{"formula": "monoclinic HfO2", "case": "titanium-fluorine pair (Ti_{Hf}–F_{i}), charge -2, spin 1/2, about C1 symmetry, nucleus: Ti with 7 O at 1.97 to 2.39 Å, part of the defect and with the most spin", "xc": "HSE06", "remark": "transition-metal guests' couplings missed their lab check; much of the isotropic part may be the PAW potential's error; the orbital term is left out, and may be large", "principal titanium-47 hyperfine parameter closest to zero [MHz]": 16.1, "⁴⁷Ti principal hyperfine coupling constant (intermediate in magnitude) [MHz]": 34.3, "principal value of A(⁴⁷Ti) with the largest magnitude [MHz]": 74.3, "core-polarization contribution to the ⁴⁷Ti isotropic hyperfine coupling [MHz]": 60.7}
{"formula": "HfZrO4", "sg": "Pc", "case": "N on O's site next to Ti on Hf's site, polar orthorhombic phase, Hf and Zr in alternate (001) planes, charge 0, spin 1/2, on the O site with 2 Hf and 1 Zr at a mean 2.11 Å, about C1 symmetry, nucleus: Ti with 1 N at 1.94 Å and 6 O at 2.02 to 2.32 Å, part of the defect, 1.94 Å from the atom with the most spin", "xc": "HSE06", "remark": "transition-metal guests' couplings missed their lab check; this charge is never the stable one", "principal titanium-47 hyperfine parameter closest to zero [MHz]": 3.82, "⁴⁷Ti principal hyperfine coupling constant (intermediate in magnitude) [MHz]": 4.58, "principal value of A(⁴⁷Ti) with the largest magnitude [MHz]": 5.29, "core-polarization contribution to the ⁴⁷Ti isotropic hyperfine coupling [MHz]": -1.57}
{"formula": "rutile TiO2", "sg": "P42/mnm", "case": "Zn on Ti's site, charge -1, spin 1/2, about Cs symmetry, nucleus: Ti with 6 O at 1.85 to 2.09 Å, 2.09 Å from the atom with the most spin", "xc": "HSE06", "remark": "this charge is never the stable one", "principal titanium-47 hyperfine parameter closest to zero [MHz]": 2.82, "⁴⁷Ti principal hyperfine coupling constant (intermediate in magnitude) [MHz]": 3.25, "principal value of A(⁴⁷Ti) with the largest magnitude [MHz]": 3.55, "core-polarization contribution to the ⁴⁷Ti isotropic hyperfine coupling [MHz]": -1.20}
{"formula": "4H-CSi", "sg": "P6_3mc", "case": "silicon-titanium pair (Si_{C}–Ti_{Si}), 4H polytype, charge +3, spin 1/2, on the quasi-cubic site of C and the quasi-cubic site of Si, about Cs symmetry, nucleus: Ti with 2 Si at 2.25 to 2.29 Å and 4 C at 2.33 to 2.63 Å, part of the defect and with the most spin", "xc": "HSE06", "remark": "transition-metal guests' couplings missed their lab check; the ground state is unsure; much of the isotropic part may be the PAW potential's error; the orbital term is left out, and may be large", "principal titanium-47 hyperfine parameter closest to zero [MHz]": 1.56, "⁴⁷Ti principal hyperfine coupling constant (intermediate in magnitude) [MHz]": 13.2, "principal value of A(⁴⁷Ti) with the largest magnitude [MHz]": 32.7, "core-polarization contribution to the ⁴⁷Ti isotropic hyperfine coupling [MHz]": 29.9}